At the transition-state theory on r2SCAN+rVV10 level, the reaction Ru(tmm)(CO)3 → C7H5O3Ru* + H* (by C-H scission; Ru(tmm)(CO)3 = tricarbonyl(trimethylenemethane)ruthenium) at a full inhibitor layer of butanoic acid (bound by nPrCOOH → C4H7O2* + ½ H2; 6.3 per nm²), less one molecule per cell, on bare Ru(0001) slab (A = 1.57 nm², P = 10 Pa) (remark: not checked against measurements; from a constrained structure, not a true saddle; the inhibitors move aside, over an unknown barrier; the top may be a constrained point on the way into the layer; with estimated vibrations) shows a Arrhenius activation energy of the reaction from the adsorbed state (250 °C) of 1.92 eV, a log10 of the prefactor of the reaction from the adsorbed state in s⁻¹ (250 °C) of 12.1, a log10 of the rate constant of the reaction from the adsorbed state in s⁻¹ (250 °C) of -6.5, a log10 of the reverse rate constant in s⁻¹ (250 °C) of 2.2 and a log10 of the reaction probability per collision (250 °C) of -21.5.
According to transition-state theory on rev-vdW-DF2//r2SCAN+rVV10, the reaction O-H* + Ru(tmm)(CO)3 → O-Ru(CO)3(tmm·H)* (Ru(tmm)(CO)3 = tricarbonyl(trimethylenemethane)ruthenium) at a full inhibitor layer of (dimethylamino)dimethyl(octyl)silane (bound by SiMe2(nOct)(NMe2) + H* → SiC10H23* + C2H7N; 2.8 per nm²), less one molecule per cell, on amorphous SiO2 with 4.1 OH/nm² (A = 1.45 nm², P = 10 Pa) (remark: not checked against measurements; one patch of a glass that a learned potential made; the reference layer relaxed to a lower form; the slab has a lower form; with estimated vibrations) has a Arrhenius activation energy of the reaction from the adsorbed state (250 °C) of 1.61 eV, a log10 of the rate constant of the reaction from the adsorbed state in s⁻¹ (250 °C) of -3.6, a log10 of the reverse rate constant in s⁻¹ (250 °C) of 0.7 and a log10 of the forward rate per site in s⁻¹, ignoring the reverse reaction (250 °C) of -12.0.
At the transition-state theory on rev-vdW-DF2//r2SCAN+rVV10 level, the reaction O-H* + Mo(PhEt)2 → O-Mo(PhEt)(PhEt·H)* (Mo(PhEt)2 = bis(ethylbenzene)molybdenum) on β-Si3N4(0001) surface terminated with 6.0 OH nm⁻² and 6.0 NH nm⁻² (A = 1.50 nm², P = 10 Pa) (remark: this method missed its lab check on sticking probabilities; a lower path may exist; the slab has a lower form) shows a Arrhenius activation energy of the reaction from the adsorbed state (250 °C) of 1.43 eV, a log10 of the rate constant of the reaction from the adsorbed state in s⁻¹ (250 °C) of -0.9, a log10 of the reverse rate constant in s⁻¹ (250 °C) of 5.8 and a log10 of the forward rate per site in s⁻¹, ignoring the reverse reaction (250 °C) of -8.5.
At the transition-state theory on ωB97M-V//r2SCAN+rVV10 level, the reaction RuCp2 → Ru(C5H5)* + C5H5* (RuCp2 = bis(cyclopentadienyl)ruthenium) on bare a-Al2O3 (A = 1.11 nm², P = 10 Pa) (remark: r2SCAN+rVV10 missed its lab check on sticking probabilities; a lower path may exist; includes a rearrangement of the surface; one patch of a glass that a learned potential made) shows a Arrhenius activation energy of the reaction from the adsorbed state (250 °C) of 2.82 eV, a log10 of the rate constant of the reaction from the adsorbed state in s⁻¹ (250 °C) of -13.2 and a log10 of the forward rate per site in s⁻¹, ignoring the reverse reaction (250 °C) of -15.0.
At the transition-state theory on rev-vdW-DF2//r2SCAN+rVV10 level, the reaction MoO2Cl2 → MoO2Cl2* (between the inhibitors) at a full inhibitor layer of octylphosphonic acid (bound by OctPO3H2 → PC8H18O3* + ½ H2; 5.9 per nm²), less one molecule per cell, on bare Mo(110) slab (A = 1.54 nm², P = 10 Pa) (remark: not checked against measurements; from a constrained structure, not a true saddle; the reference layer relaxed to a lower form; the top may be a constrained point on the way into the layer; with estimated vibrations) shows a Arrhenius activation energy of the reaction from the adsorbed state (400 °C) of 1.43 eV, a log10 of the rate constant of the reaction from the adsorbed state in s⁻¹ (400 °C) of 1.2 and a log10 of the reaction probability per collision (400 °C) of -10.7.
At the transition-state theory on r2SCAN+rVV10 level, the reaction Ru(tmm)(CO)3 → Ru(tmm)(CO)2* + CO* (Ru(tmm)(CO)3 = tricarbonyl(trimethylenemethane)ruthenium) at a full inhibitor layer of 1-octanethiol (bound by OctSH → C8H17S* + ½ H2; 5.6 per nm²), less one molecule per cell, on pristine (100) surface of TiN (A = 1.78 nm², P = 10 Pa) (remark: not checked against measurements; a higher saddle may lie on the way; from a constrained structure, not a true saddle; its electronic state is in doubt; the reference layer relaxed to a lower form; with estimated vibrations) shows a Arrhenius activation energy of the reaction from the adsorbed state (250 °C) of 2.40 eV, a log10 of the prefactor of the reaction from the adsorbed state in s⁻¹ (250 °C) of 11.3, a log10 of the rate constant of the reaction from the adsorbed state in s⁻¹ (250 °C) of -11.9 and a log10 of the forward rate per site in s⁻¹, ignoring the reverse reaction (250 °C) of -21.9.
According to transition-state theory on optB88-vdW//r2SCAN+rVV10, the reaction HfCp2Cl2 → C10H9Cl2Hf* + H* (by C-H scission; HfCp2Cl2 = dichlorobis(cyclopentadienyl)hafnium) at a full inhibitor layer of aniline (bound by aniline → C6H6N* + ½ H2; 2.7 per nm²) on bare W(110) slab (A = 1.48 nm², P = 10 Pa) (remark: not checked against measurements; with estimated vibrations) has a Arrhenius activation energy of the reaction from the adsorbed state (250 °C) of 1.76 eV, a log10 of the rate constant of the reaction from the adsorbed state in s⁻¹ (250 °C) of -5.0, a log10 of the reverse rate constant in s⁻¹ (250 °C) of 1.3 and a log10 of the reaction probability per collision (250 °C) of -13.9.
According to transition-state theory on r2SCAN+rVV10, the reaction O-H* + HfCpCl3 → O-Hf(C5H5)Cl2* + HCl (HfCpCl3 = trichloro(cyclopentadienyl)hafnium) at a full inhibitor layer of (dimethylamino)trimethylsilane (bound by SiMe3(NMe2) + H* → SiC3H9* + C2H7N; 2.5 per nm²) on amorphous HfO2 with 6.7 OH per nm² (1.19 nm² cell, gas at 10 Pa) (remark: not checked against measurements; from a constrained structure, not a true saddle; one patch of a glass that a learned potential made; with estimated vibrations) has a Arrhenius activation energy of the reaction from the adsorbed state (250 °C) of 1.43 eV and a log10 of the reaction probability per collision (250 °C) of -14.3.